{"compound": "orthorhombic CsPbBr2Cl", "space_group": "No. 36", "method": "PET-OMat-S (machine-learned potential)", "average volume per atom [Å^3/atom]": 39.1}
{"compound": "orthorhombic FeMnPt3Ni4", "space_group": "No. 44", "method": "PBEsol", "theoretical density [g/cm3]": 13.89, "average nearest-neighbor distance ⟨d_NN⟩ [Å]": 2.516, "lattice parameter a [Å]": 3.654, "unit-cell parameter b [Å]": 7.815, "c [Å]": 7.794, "average nearest-neighbor distance around Pt (CN = 12) [Å]": 2.624}